DFT results

Task: estimate the HSE result for tetragonal ordered Sr$_{0.5}$Ca$_{0.5}$Cu$_2$O$_2$ (I$\bar{4}$m2) (shear strain of +2.25% between the [100] and [001] directions) (remark: doubtful: the cells may differ in a second way, such as a distortion that only some of them made, so their differences needn't come from the stated change).
Answer: shortest Ca–neighbor distance in the first coordination shell 2.296 Å and maximum first-shell bond length around calcium 2.301 Å

Q: What does r²SCAN give for monoclinic CaRu$_2$S$_5$O (Cm)?
A: The shortest Ca–neighbor distance in the first coordination shell is 2.227 Å and the maximum first-shell bond length around calcium is 2.227 Å.

Q: What does r²SCAN give for monoclinic Ca$_3$TaO$_6$ (C2/m)?
A: The shortest Ca–neighbor distance in the first coordination shell is 2.280 Å and the maximum first-shell bond length around calcium is 2.404 Å.

Task: estimate the HSE result for monoclinic Ca$_2$Si$_3$O$_8$ (C2/m).
Answer: shortest Ca–neighbor distance in the first coordination shell 2.244 Å and maximum first-shell bond length around calcium 2.462 Å

Q: What does r²SCAN give for monoclinic ordered Ba$_2$CaSn$_{0.5}$Ge$_{0.5}$Te$_4$ (C2/m)?
A: The shortest Ca–neighbor distance in the first coordination shell is 3.231 Å and the maximum first-shell bond length around calcium is 3.238 Å.